Simulation summary

Crystal; Case; Method; Remark; Result
amorphous In-Ga-Zn-O (In:Ga:Zn = 1:3:2); O atom (neighbours Ga at 1.80 Å (which has 4 O), Zn at 1.94 Å (4 O), Zn at 1.98 Å (4 O)), pristine structure from quench run 8, 1 eV line broadening, absolute energy scale set by the measured peak of ZnO; LAK with a full core hole on r2SCAN geometries; "such values missed their lab check; a learned potential made the glass"; "onset of the O K-edge absorption (where the cross-section reaches 0.25 Mb) 532.04 eV; centroid of the O K-edge absorption (over 528 to 548 eV) 538.37 eV; peak energy of the O K-edge absorption (1st of 2 peaks) 535.3 eV; peak energy of the O K-edge absorption (2nd of 2 peaks) 542.2 eV"
amorphous In-Ga-Zn-O (In:Ga:Zn = 3:1:2); "Ga atom (neighbours O at 1.83, 1.87, 2.00 and 2.11 Å; H at 1.71 Å; nearest metal In at 2.87 Å; 1.71 Å from the defect) at an O vacancy holding one H (charge +1; as H on metal; the missing O was bonded to 3 In and 1 Ga; nearest metals Ga at 1.9 Å, In at 2.2 Å, In at 2.3 Å, In at 2.7 Å and Zn at 3.0 Å)"; r2SCAN ΔSCF; "not checked against measurements; a learned potential made the glass; without the cell's charged background, about 0.2 eV higher per unit of positive charge"; core-level Ga 2p binding-energy shift (relative to its element's mean in the defect-free film) 0.00 eV
zinc-blende SiGe; technetium at the silicon position, an ordered alloy, charge 0, spin 1/2, about D2d symmetry, nucleus: Si with 4 Ge at 2.40 Å, 7.84 Å from the atom with the most spin, mean of 4 alike; HSE06; -; net spin on the atom (in its Voronoi cell) 0.001 electrons
an O vacancy holding one H in amorphous In-W oxide (In:W = 5:1); charge +1, with H bonded to In at 1.83 Å, W at 2.25 Å, and 2.55 Å from the nearest O; r²SCAN; "a learned potential made the glass; this method's wavenumbers just missed their lab check"; "highest harmonic wavenumber of H 1434 cm-1; Bader charge of H -0.45 e"